crystal	symmetry	system	theory	remark	resistivity at 295 K for a film thickness of 5 nm [uOhm cm]	resistivity at 295 K for a film thickness of 10 nm [uOhm cm]	resistivity at 295 K for a film thickness of 20 nm [uOhm cm]
ZrNi<sub>2</sub>Al<sub>5</sub>	I4/mmm	(110) top surface, current along [1-10], single crystal with fully diffuse surfaces	r2SCAN + a Boltzmann size-effect model	not checked against measurements; its bulk resistivity comes from a calculation that missed its lab check	26.6	19.1	14.9